| formula | space group | experiment | theory | r2SCAN high-frequency relative permittivity |
|---|---|---|---|---|
| CuGa2AsTe2 | I-4m2 | - | r2SCAN | 12.67 |
| BaLa2ZnS5 | I4/mcm | - | r2SCAN | 6.25 |
| defect chalcopyrite CdGa2Se4 | I-4 | electronic permittivity = 6.7 (in the basal plane) | r2SCAN | 6.62 |
| CsNb3O8 | P21/m | - | r2SCAN | 3.48 |
| K2BaSnTe4 | I-42m | - | r2SCAN | 6.28 |
| Be2SnGeP4 | I-4 | - | r2SCAN | 9.74 |
| sulvanite-type Cu3VTe4 | - | - | r2SCAN | 10.67 |
| AgPt2Se4 | P2/m | - | r2SCAN | 16.44 |
| Ag2CdSiTeS3 | Cm | - | r2SCAN | 6.68 |
| HgCd2Te3 | P3m1 | - | r2SCAN | 9.84 |
| Sc2(HPO3)3 | Pnma | - | r2SCAN | 3.01 |
| Sr5Si2N6 | P212121 | - | r2SCAN | 5.00 |